DFT results

ordered Mg0.5Zn0.5Se (11-20) surface (No. 156), 6.2 Å film by PBE0@PBE → calculated E_gap 4.18 eV
HfSnO4 (100) surface (No. 12), 10.5 Å film by HSE06@PBE → calculated E_gap 3.27 eV
MoAlB MAB phase (001) surface, 6.2 Å film by DFT (LDA) → calculated E_gap 0.00 eV [experiment: bulk MoAlB (Cmcm): band gap 0 eV (metallic, no gap)]
AlBN2, nanosheet by DFT-HSE06 → calculated E_gap 4.54 eV
alpha-cristobalite SiO2 (P41212), (100) surface, 7.5 Å film by DFT-HSE06 → calculated E_gap 7.58 eV [experiment: bulk SiO2 (quartz, P3121): band gap 9.0 eV (approximate)]
TaVC2 (110) surface (No. 123), 4.4 Å film by DFT-PBE → calculated E_gap 0.00 eV
GeBiSbTe4 (No. 12) by GLLB-SC → calculated E_gap 0.67 eV [experiment: GeBiSbTe4 (trigonal, R-3m): band gap 0.2 eV]
Rb4MoSe2S2 (No. 35) by DFT-PBE → calculated E_gap 0.33 eV